crystal	space group	case	theory	result
AsSeCl	P3m1	+3% biaxial strain in the (0001) plane, other dimensions held	HSE06+D3	mean distance to the nearest neighbour 2.640 Å; shortest distance from Se to its first shell of neighbours 2.603 Å; longest distance from Se to its first shell of neighbours 2.603 Å
Ti2PdNi3Al2	P-4m2	+4.5% shear strain between [001] and [100]	r²SCAN	mean distance to the nearest neighbour 2.489 Å; shortest distance from Pd to its first shell of neighbours 2.534 Å; longest distance from Pd to its first shell of neighbours 2.659 Å
orthorhombic osmium diboride	Pmmn	+2% biaxial strain in the (001) plane, other dimensions held	r²SCAN	mean distance to the nearest neighbour 1.970 Å; shortest distance from Os to its first shell of neighbours 2.174 Å; longest distance from Os to its first shell of neighbours 2.311 Å
IrRu2	I4/mmm	on the lattice of IrPt2	r²SCAN	mean distance to the nearest neighbour 2.739 Å; mean distance from the Ru site to its 12 nearest neighbours 2.758 Å